Simulation summary

We ran HSE06@PBE on orthorhombic SiGe2N4 (space group Imma) and found that its calculated E_gap is 3.60 eV.
We ran PW91 on Cd substituting for In in NaInF4 (space group R-3m) (1 in 4) and found that its cell spin magnetic moment is 0.999 Bohr magnetons and its maximum site-projected spin moment is 0.171 Bohr magnetons.